DFT results

crystal & case & theory & remark & mean cation Bader charge in cation plane 13 [e] & mean cation Bader charge in cation plane 14 [e] & mean cation Bader charge in cation plane 15 [e] & mean cation Bader charge in cation plane 16 [e] & mean cation Bader charge in cation plane 17 [e] \\
\hline
short-circuited capacitor of tetragonal P4mm PbZr0.5Ti0.5O3(001) with Ni-terminated NiAl(001) electrodes & 17 cation planes thick, ending in (Zr,Ti)O2, ordered alloy, CsCl-type NiAl strained to fit the film, abrupt single-domain model, planes counted from the interface that the polarization points away from & r²SCAN+rVV10 & not checked against measurements & 2.46 & 1.40 & 2.46 & 1.39 & 2.15 \\
Pt(001)/P4mm-BaTiO3(001)/Pt(001) junction in short circuit & 17-cation-plane film, TiO2-ended, fcc Pt epitaxially strained to the film, abrupt interfaces, one polar domain, outermost cation layer at the top interface 100 % Nb, positive bound charge at the top interface, planes numbered from the negatively charged bottom interface & r²SCAN+rVV10 & not checked against measurements & 2.28 & 1.56 & 2.28 & 1.58 & 2.57 \\